First-principles data

Al2 N1 P1 (P3m1); SevenNet-0 (machine-learned potential) (remark: without LO-TO splitting); maximum zone-center phonon frequency (no LO-TO splitting) 601 cm^-1